Calculated properties

At the LDA level, Rb2LiIrCl6 in I4/m (remark: doubtful: it includes the strain energy of another functional's geometry) shows a formation energy of -1.57 eV/atom. At the PET-OMat-S (machine-learned potential) level, BaLaCu2As2 in P-3m1 shows a formation energy of -0.84 eV/atom.